TaNb4C5 in Immm / r²SCAN / mean Bader basin volume (Ta) 10.8 Å³ / mean Bader basin volume (Nb) 10.8 Å³ / mean Bader basin volume (C) 11.6 Å³
Sr2NiIrO6 in Fm-3m / r2SCAN+U / mean Bader basin volume (Sr) 15.8 Å³ / mean Bader basin volume (Ni) 8.0 Å³ / mean Bader basin volume (Ir) 10.1 Å³ / mean Bader basin volume (O) 12.0 Å³
Y₄Ni₂SnGe₄ in C2/m / r²SCAN / mean Bader basin volume (Y) 16.0 Å³ / mean Bader basin volume (Ni) 15.8 Å³ / mean Bader basin volume (Sn) 30.6 Å³ / mean Bader basin volume (Ge) 23.3 Å³
Zr₂AgAl₃ in R3̄m / r²SCAN / mean Bader basin volume (Zr) 17.4 Å³ / mean Bader basin volume (Ag) 24.8 Å³ / mean Bader basin volume (Al) 15.9 Å³
Ca₂NiSi in Amm2 / r²SCAN / mean Bader basin volume (Ca) 16.0 Å³ / mean Bader basin volume (Ni) 29.0 Å³ / mean Bader basin volume (Si) 32.9 Å³
Sc₂PuS₄ in Cmcm / r²SCAN / mean Bader basin volume (Sc) 10.3 Å³ / mean Bader basin volume (Pu) 20.7 Å³ / mean Bader basin volume (S) 26.0 Å³
BaLa₂Cu₆ in P6/mmm / r²SCAN / mean Bader basin volume (Ba) 25.3 Å³ / mean Bader basin volume (La) 23.7 Å³ / mean Bader basin volume (Cu) 20.5 Å³
Ca₂MgPtAl₃Ge₂ in Amm2 / r²SCAN / mean Bader basin volume (Ca) 13.1 Å³ / mean Bader basin volume (Mg) 6.5 Å³ / mean Bader basin volume (Pt) 39.1 Å³ / mean Bader basin volume (Al) 11.0 Å³ / mean Bader basin volume (Ge) 34.2 Å³
Na₂CaCeSe₄ in P2/m / r2SCAN+rVV10 / mean Bader basin volume (Na) 9.7 Å³ / mean Bader basin volume (Ca) 13.7 Å³ / mean Bader basin volume (Ce) 19.5 Å³ / mean Bader basin volume (Se) 38.8 Å³
C₈H₂₀N₂O₂S in C2/c / r2SCAN+rVV10 / mean Bader basin volume (C) 8.5 Å³ / mean Bader basin volume (H) 6.7 Å³ / mean Bader basin volume (O) 18.7 Å³ / mean Bader basin volume (N) 13.7 Å³ / mean Bader basin volume (S) 4.3 Å³
SrCu₂Zn₂ in I4/mmm / r²SCAN / mean Bader basin volume (Sr) 18.6 Å³ / mean Bader basin volume (Cu) 19.4 Å³ / mean Bader basin volume (Zn) 17.9 Å³
NaIn2AlCl6 in P-3m1 / r2SCAN+rVV10 / mean Bader basin volume (Na) 9.0 Å³ / mean Bader basin volume (In) 32.3 Å³ / mean Bader basin volume (Al) 4.2 Å³ / mean Bader basin volume (Cl) 30.7 Å³
LaCu4Au8 in I4/mmm / r²SCAN / mean Bader basin volume (La) 19.8 Å³ / mean Bader basin volume (Cu) 11.5 Å³ / mean Bader basin volume (Au) 19.4 Å³
MoPt₂GeSi₂ in Pmc2₁ / r²SCAN / mean Bader basin volume (Mo) 14.7 Å³ / mean Bader basin volume (Pt) 19.6 Å³ / mean Bader basin volume (Ge) 14.3 Å³ / mean Bader basin volume (Si) 11.2 Å³
ordered Ge₀.₅Si₀.₅ in P3̄m1 / r²SCAN / mean Bader basin volume (Ge) 22.2 Å³ / mean Bader basin volume (Si) 20.6 Å³
FrRbAu₄P₂ in I4̄m2 / r2SCAN+rVV10 / mean Bader basin volume (Fr) 45.8 Å³ / mean Bader basin volume (Rb) 32.8 Å³ / mean Bader basin volume (Au) 32.9 Å³ / mean Bader basin volume (P) 22.7 Å³
Ba2SbI in R-3m / r2SCAN+rVV10 / mean Bader basin volume (Ba) 31.5 Å³ / mean Bader basin volume (Sb) 59.9 Å³ / mean Bader basin volume (I) 57.9 Å³
Tl₂GaPuBr₆ in P2₁/c / r2SCAN+U / mean Bader basin volume (Tl) 33.1 Å³ / mean Bader basin volume (Ga) 24.3 Å³ / mean Bader basin volume (Pu) 21.4 Å³ / mean Bader basin volume (Br) 40.1 Å³
iron(III) arsenate in P3₁21 / r2SCAN+U / mean Bader basin volume (Fe) 9.8 Å³ / mean Bader basin volume (As) 7.7 Å³ / mean Bader basin volume (O) 17.7 Å³
VNiB in Cmcm / r²SCAN / mean Bader basin volume (V) 8.4 Å³ / mean Bader basin volume (Ni) 11.8 Å³ / mean Bader basin volume (B) 8.2 Å³
Sc₂P₃N₇ in P4̄2₁m / r²SCAN / mean Bader basin volume (Sc) 9.2 Å³ / mean Bader basin volume (P) 3.3 Å³ / mean Bader basin volume (N) 13.8 Å³
Tc₃Te₄Cl in P1̄ / r2SCAN+rVV10 / mean Bader basin volume (Tc) 14.7 Å³ / mean Bader basin volume (Te) 31.9 Å³ / mean Bader basin volume (Cl) 28.0 Å³
Y₂Cu₅Al₅ in Pmmm / r²SCAN / mean Bader basin volume (Y) 15.8 Å³ / mean Bader basin volume (Cu) 19.1 Å³ / mean Bader basin volume (Al) 13.1 Å³
KCdGeP2 in P-1 / r2SCAN+rVV10 / mean Bader basin volume (K) 21.6 Å³ / mean Bader basin volume (Cd) 21.0 Å³ / mean Bader basin volume (Ge) 17.0 Å³ / mean Bader basin volume (P) 31.0 Å³